reaction Mo(PF3)6(g) + 12 (CH3)3CNH2(g) → Mo(s) + 12 CH3C(CH2)CH3(g) + 6 N2(g) + 6 PH3(g) + 18 HF(g); optB88-vdW//rev-vdW-DF2 (remark: this method missed its lab check, putting depositions too far uphill); ΔG at 300 °C with each gas at 1 bar: 0.05 eV
heterogeneous reaction Mo(C₆H₆)₂(gas) + 2 SiCl₄(gas) + 4 H₂(gas) → MoSi₂(solid) + 2 C₆H₆(gas) + 8 HCl(gas); r²SCAN+rVV10//rev-vdW-DF2 (remark: this method missed its lab check, putting depositions too far uphill); ΔG at 400 °C with each gas at 1 bar: 0.08 eV
the reaction Ni(PF3)4(g) + 2 SiH3Cl(g) → NiSi(s) + 4 PF3(g) + SiCl2(g) + 3 H2(g); r²SCAN+rVV10//rev-vdW-DF2 (remark: this method missed its lab check, putting depositions too far uphill); ΔG at 200 °C with each gas at 1 bar: -0.62 eV